Computed values

Task: estimate the ωB97M-V/C-PCM//B3LYP-D4 result for B-O bond breaking by aqueous H3PO4 etchant in a BF2-OSi(OH)3 cluster model of BSG (borosilicate glass) (microsolvated by 3 extra waters, 1 mol/L etchant, associative route) (remark: this method missed its lab check).
Answer: ΔG(separated reactants → intermediate adduct) at 25 °C -27.9 kJ/mol